Q: What does HSE06@PBE give for the (001) surface of HfSiO4 in P21/c (10.0 Å film)?
A: The ionisation energy is 7.16 eV.

Task: estimate the LAK result for a neutral Sb vacancy (site 4 of 5) in Ga3Al2Sb5 in Cm (30-atom cell, from the pure elements) (remark: doubtful: it includes the strain energy of another functional's geometry).
Answer: formation energy 3.54 eV